Computed values

Formula & Symmetry & System & Method & Average volume per atom [Å^3/atom] \\
\hline
GeSi2N4 & Pm, no. 6 & -2.4% (100) biaxial strain & PBE & 11 \\